Simulation summary

With RPBE on r2SCAN+rVV10 geometries, we obtain for one K atom on free-standing monolayer GaSe with one Se vacancy in the upper face (remark: the same calculation in r2SCAN+rVV10 missed its lab check; may not be converged) an energy relative to the free atom (at the transition state for passing through) of 1.48 eV and an energy relative to an adatom on the pristine sheet (at the transition state for passing through) of 2.28 eV.